First-principles data

| Crystal | Symmetry | System | Theory | Remark | Enthalpy of formation [eV atom⁻¹] | lab value |
|---|---|---|---|---|---|---|
| PtSn₂Nb₂S₁₀ | Cm | sheet, 1 layer | r2SCAN+D3(BJ) | - | -0.71 | - |
| Ba3TiAl2O9 | P-3m1 | - | PBEsol | - | -2.86 | - |
| MgZn₅STe₄Se | Pm | - | r2SCAN | - | -0.73 | - |
| SnPtS₂Te₂ | Imm2 | - | r2SCAN | - | -0.33 | - |
| ZnHg₃Ge₂Te₈ | C2 | - | MS0 | doubtful: it includes the strain energy of another functional's geometry | -0.16 | - |
| MgCu₂SiTe₂S₂ | Pmn2₁ | - | HSE06 | - | -0.57 | - |
| Zr₃GaO | Cmcm | - | HSE06 | doubtful: it includes the strain energy of another functional's geometry | -1.45 | - |
| Y2Pt2Bi | P4/mbm | - | BEEF-vdW | doubtful: it includes the strain energy of another functional's geometry | -1.06 | - |
| Rb2ReBr6 | Fm-3m | - | r2SCAN | not the ground state | -1.37 | - |
| Cr₂₃C₆ | Fm-3m | - | optB88-vdW | doubtful: it includes the strain energy of another functional's geometry | -0.11 | formation enthalpy = -87.2 kcal/mol (298 K) |
| Pt₄CuGa | C2/m | - | PBEsol | - | -0.33 | - |
| YCo₄Sn₂Ge₄ | I-42m | - | LDA | doubtful: it includes the strain energy of another functional's geometry | -0.46 | - |
| Lu₃NiGa₂In₃ | P-62m | - | PBEsol | - | -0.58 | - |
| K₂SrCd₂O₄ | C2/m | - | PBEsol | - | -1.54 | - |
| InGa2TeSe2 | Cm | sheet, 1 layer | PBEsol+D3(BJ) | doubtful: it includes the strain energy of another functional's geometry | -0.28 | - |
| TaSn2S4Se2 | C2/m | sheet, 1 layer | rVV10 | - | -0.50 | - |